We ran PBEsol ΔSCF on r2SCAN+rVV10 geometries on a surface Hf atom (bonded to 4 F and 4 O; 2.2 Å below the adsorbate-free surface's top heavy atom) beside intact adsorbed AsH3 on monoclinic HfO2(-111) fluorinated to 18.3 F atoms/nm² (areal coverage of 0.76 per square nanometer) (remark: its lab check passed, but had no case like this; the surface is metastable, as it has a lower form; its calibration, in a metal, may not carry over; a bond of the surface opens; less sure for a transition metal in a compound) and found that its EB(Hf 4f7/2) (adsorbate-free surface E_vac = 0, calibrated to one experimental line) is 24.23 eV.
When the removal of one surface atom as SiF4(g) on restructured a-SiO2 terminated by free OH after adsorption of 5.5 HF molecules per nm² (cell area 1.45 nm²) is calculated with rev-vdW-DF2//r2SCAN+rVV10 (remark: not checked against measurements; a rebuilt layer, which a real surface needn't reach; an upper bound; one patch of a glass that a learned potential made), the removal energy at the easiest site found, with any ligands taken from the surface is 1.35 eV.